Calculated properties

| Formula | Symmetry | Case | Functional | Remark | Result |
|---|---|---|---|---|---|
| VSn2 | P6222 | - | PBEsol | - | lattice constant a 5.216 Å; c 7.288 Å; density ρ 8.366 g/cc; nearest-neighbor distance averaged over all atoms 2.851 Å; minimum nearest-neighbour distance 2.851 Å |
| Mg4 S5 Te3 Zn4 | P3m1, no. 156 | Br on the Te site (Br_Te) (site 3 of 3), 1 of 9 replaced | r2SCAN+D4 | - | substitutional energy 0.2 eV |
| V-Rh-Ga compound VRh2Ga | I4/mmm, no. 139 | (100) facet, 5.9 Å thick layer | SOGGA | - | workfunction 4.5 eV |
| Au-Cu-In compound Au2CuIn | I4/mmm, no. 139 | - | PET-OMAD-S (machine-learned potential) | - | average volume per atom 17 A^3/atom |
| MnN (manganese mononitride) | I4/m, no. 87 | (100) facet, 11.1 Å thick layer | r²SCAN | doubtful | calculated electronic band gap 0.0 eV |
| Y3AlSe2 (yttrium aluminum selenide) | Immm, no. 71 | - | r2SCAN-L | - | average volume per atom 25 A^3/atom |
| P2 Se6 Tl1 Y1 | P2_1, no. 4 | neutral P antisite on the Se site (P_Se) (site 6 of 6), 40-atom simulation cell | HSE06 | - | calculated maximum bandgap in the neighbourhood of the Fermi energy 2.144 eV; calculated energy gap between occupied and unoccupied states 0.000 eV |
| Tb2Co2I (terbium cobalt iodide) | P6_3/mmc, no. 194 | - | PBEsol | - | density of electronic states g(E) within roughly 0.4 eV on either side of the Fermi level 3.185 states/eV per atom; spin polarization around the Fermi energy -77.29 %; largest on-site spin moment 5.855 μB |
| Ni-In-Sn compound Ni2InSn | Pmm2, no. 25 | neutral vacancy on the Sn sublattice (V_Sn) (site 1 of 3), 24-atom simulation cell | BEEF-vdW | - | density of electronic states g(E) within roughly 0.4 eV on either side of the Fermi level 0.552 states/eV per atom |
| Y-Al-Sn compound YAlSn2 | P4/mmm, no. 123 | neutral vacancy on the Sn sublattice (V_Sn), 32-atom simulation cell | AM05 | - | density of electronic states g(E) within roughly 0.4 eV on either side of the Fermi level 0.483 states/eV per atom |
| Sc9Al3O2 (scandium aluminum oxide) | P-3m1, no. 164 | Sn on the Al site (Sn_Al) (site 1 of 2), 1 of 6 replaced | r²SCAN | - | lattice constant a 6.229 Å; c 7.655 Å; average distance from the impurity site to the 12 nearest atoms 3.135 Å; change in average atomic volume 0.671 % |
| Pd-Au-Cu compound Pd4AuCu | P4/mmm, no. 123 | (101) facet, 10.7 Å thick layer | r²SCAN | - | surface energy γ 1.6 J/m² |
| KSnFBr2 | P21/m | sheet, 2 layers | HSE12s | - | calculated electronic band gap 3.8 eV |
| Nb-Mn compound NbMn2 | P6_3/mmc, no. 194 | - | SCAN | - | density of electronic states g(E) within roughly 0.4 eV on either side of the Fermi level 1.380 states/eV per atom |
| Cs2YbBr3Cl | Immm | - | PBEsol | - | static relative permittivity 8 |
| Co-Ni-Ag-Cu compound Co5NiAgCu | P2, no. 3 | neutral vacancy on the Ni sublattice (V_Ni), 32-atom cell, chemical potentials of the pure elements | MACE-MPA-0 (machine-learned potential) | - | E_form 1.2 eV |
| Li2 Pb1 S2 Se2 Sn1 | C2, no. 5 | neutral H in an interstitial position (H_i), 32-atom cell, chemical potentials of the pure elements | PBEsol | - | E_form 1.2 eV |
| InGa4As4Sb | Cm | neutral As vacancy (site 4 of 4), 30-atom cell, from the pure elements | r2SCAN+rVV10+SOC | - | E_form 3.7 eV |
| TiCu2 | P6/mmm | (10-10) surface, 14.5 Å film | r2SCAN+D3(BJ)-ATM | - | workfunction 4.8 eV |
| spinel manganese(IV) oxide(001) surface | - | 4.0 Å thick layer | r²SCAN | not the ground state | surface energy γ 1.2 J/m² |
| Fe5As (iron arsenide) | Cmmm, no. 65 | (010) facet, 11.8 Å thick layer | HSE06 | - | calculated electronic band gap 0.0 eV |
| HfTa2TiSe8 (hafnium tantalum titanium selenide) | - | Br on the Se site (Br_Se) (site 1 of 8) in a sheet, 1 of 32 replaced | r²SCAN | - | density of electronic states g(E) within roughly 0.4 eV on either side of the Fermi level 0.324 states/eV per atom |
| LaFe2PN | Cmcm | As substituting for P, 1 in 6 | HSE06 | doubtful: it relaxed to a cell whose proportions differ from the given one's by over 8% | density of electronic states g(E) within roughly 0.4 eV on either side of the Fermi level 0.173 states/eV per atom; spin polarization around the Fermi energy -68.09 %; total spin magnetic moment of the cell 41.43 μB; largest on-site spin moment 3.244 μB |
| CdHgSe2 (cadmium mercury selenide) | I-42d, no. 122 | As on the Se site (As_Se), 1 of 16 replaced | r²SCAN | - | lattice constant a 6.110 Å; c 12.46 Å; average distance from the impurity site to the 4 nearest atoms 2.580 Å; change in average atomic volume -0.370 % |
| beta-bismuth iron oxide(100) surface | Pnma, no. 62 | 8.3 Å thick layer | r2SCAN+rVV10 | not the ground state | net spin moment 1.0 Bohr magnetons per atom |
| InGaSe3 | P21/m | sheet, 4 layers | rVV10 | - | nearest-neighbor distance averaged over all atoms 2.518 Å; distance between the outermost atomic planes 18.18 Å; mean layer spacing 5.068 Å |
| LaPdSn2 | Cmcm | (001) surface, 6.9 Å film | PET-OMAD-S (machine-learned potential) | - | surface energy γ 0.8 J/m² |
| Mg5Ni3O8 (magnesium nickel oxide) | R-3m, no. 166 | neutral vacancy on the Mg sublattice (V_Mg) (site 2 of 3), 32-atom simulation cell | vdW-DF-C09 | doubtful: the moment doesn't fit the electron count, so bands are partly filled on this k-mesh | total spin magnetic moment of the cell 11.88 μB; largest on-site spin moment 1.461 μB |
| Ge3 I2 S2 | C2/m, no. 12 | 2D sheet, 2-layer slab | r2SCAN+rVV10 | - | nearest-neighbor distance averaged over all atoms 2.579 Å; distance between the outermost atomic planes 13.38 Å; mean layer spacing 7.840 Å |
| Ta2GaC MAX phase | P63/mmc | - | HSE12 | - | density of electronic states g(E) within roughly 0.4 eV on either side of the Fermi level 0.256 states/eV per atom |
| Cl4 Cs2 I2 Sn1 | I4/mmm, no. 139 | - | PBEsol | - | average volume per atom 35 A^3/atom |
| VPO5 (oxovanadium(V) phosphate) | - | neutral vanadium antisite on the P site in a sheet, 28-atom cell, chemical potentials of the pure elements | LDA | doubtful: it includes the strain energy of another functional's geometry | E_form 0.0 eV |